First-principles data

compound & space group & case & functional & surface energy [J/m2] \\
\hline
(10-10) Al2Sc surface & P6_3/mmc & 9.2 Å slab & r²SCAN+rVV10 & 1.57 \\